Calculated properties

At the WC level, a La2Sb(100) slab (space group I4/mmm) (9.1 Å thick film) shows a specific surface energy of 1.01 J m-2.

According to AM05, a neutral Si antisite on the Te site (next to 2 Cu and 2 Si) in Cu2SiTe3 (space group Cm) (vs. pure elements, 30 atoms/cell) (remark: doubtful: it includes the strain energy of another functional's geometry) has a formation energy of 0.85 eV.

At the r2SCAN meta-GGA level, a neutral Br-on-Cl antisite in CsAgBr2Cl (space group I4/mmm) (30-atom cell) shows an average nearest-neighbor outward relaxation at the defect site of 0.069 Å and a max. displacement of host atoms of 0.079 Å.

According to HISS, Y6In2NO (space group Fm-3m) has a bulk modulus of 92 GPa.

According to HSE06 hybrid DFT, Nb2AlC MAX phase has a mean density of states in a window of roughly ±0.4 eV centred on EF of 0.286 states/eV per atom.

According to optB86b-vdW, Zr4CoIrPt2Cu4Al4 (space group I-42m) (remark: doubtful: it includes the strain energy of another functional's geometry) has an excess enthalpy over a mechanical mixture of P-4m2 Zr2IrPtCu2Al2 and P-4m2 Zr2CoPtCu2Al2 of -3.242 meV per atom.

According to TM, a vanadium atom occupying a Pb lattice site in PbSe2 (space group I4/mcm) (6.25% V doping) (remark: doubtful: the moment doesn't fit the electron count, so bands are partly filled on this k-mesh) has a calculated HOMO-LUMO energy gap ΔEHL of 0.000 eV.

At the r2SCAN meta-GGA level, a ZrW2MoN2(110) slab (space group P4mm) (4.3 Å thick film) (remark: doubtful) shows a mean density of states in a window of roughly ±0.2 eV centred on EF of 0.883 states/eV per atom.

At the DFT-LDA level, Ti5C3Si2 MAX phase shows a mean density of states in a window of roughly ±0.4 eV centred on EF of 0.333 states/eV per atom.

At the rVV10 level, a Tc2P3(100) slab (space group C2/m) (20.4 Å thick film) shows a workfunction of 5.25 eV.

At the PET-OMat-S (machine-learned potential) level, PtCuZn3 (space group C2/c) shows a ΔHf of -0.30 eV atom⁻¹.

At the HISS level, a V2Ru2Ga(010) slab (space group Cmcm) (10.6 Å thick film) shows a workfunction of 5.15 eV.

According to PET-OMat-S (machine-learned potential), SrCa3Au2P2 (space group Cm) has a bulk modulus of 34 GPa.

At the DFT (PBEsol) level, Zr2AsN (space group P4/mmm) shows a lowest zone-center optical phonon frequency (negative if imaginary) of -132.4 1/cm.

According to DFT (PBEsol), rhombohedral V2O3 has a mean density of states in a window of roughly ±0.4 eV centred on EF of 0.523 states/eV per atom, a spin polarization near the Fermi level of 21.56 % and a maximum local spin moment of 0.805 μB. Experiment gives it an ordered moment of 1.2 μB (for V).

At the DFT (PBEsol) level, a FrZnAs(11-20) slab (space group P-6m2) (4.2 Å thick film) shows an electron affinity χ of 1.86 eV.

According to HSE06 hybrid DFT, Pd substituting for Au (next to 7 Ag, 3 Au and 2 Sn) in Au5Ag5Sn2 (space group C2/m) (1 in 15) (remark: doubtful) has a substitutional energy of -0.60 eV.

According to DFT (PBEsol), an In atom occupying a Sn lattice site (8-fold site) in Rh5Sn3 (space group Cmmm) (1 in every 12 substituted) has a mean density of states in a window of roughly ±0.4 eV centred on EF of 0.584 states/eV per atom.

At the HSE06 hybrid DFT level, InGeI3 (space group Cmcm) shows a ΔHf of -0.46 eV atom⁻¹.

At the DFT (PBEsol) level, Ba2VO4 (space group I4/mmm) shows a mean density of states in a window of roughly ±0.4 eV centred on EF of 0.351 states/eV per atom, a spin polarization near the Fermi level of 69.25 % and a maximum local spin moment of 0.604 μB.

At the TASK level, a Sn atom occupying an As lattice site in KDP-type H6AsNO4 (1 in every 4 substituted) shows a net magnetic moment of the simulation cell (spin only) of 0.996 μB.

At the HSE06 hybrid DFT level, a Hg3STe2(010) slab (space group Cmc2_1) (11.5 Å thick film) shows a calculated lowest direct band-gap energy E_dir of 1.119 eV.

At the DFT (PBEsol) level, ordered Al0.5In0.5Sb (space group Amm2) shows a density of 6.377 g cm⁻³, a mean In–neighbor distance (8 nearest neighbors) of 3.144 Å and a mean Al–neighbor distance (8 nearest neighbors) of 3.118 Å.

According to DFT (PBEsol), a slab model of the (101) surface of MoCr8 (t_film ≈ 8 Å, surface ∥ parent {310}_cubic, outermost Cr → W) has an average nearest-neighbor distance ⟨dNN⟩ of 2.411 Å, a thickness d from the bottommost to the topmost atom of 7.252 Å and a substituent–host NN distance in the slab of 2.391 Å.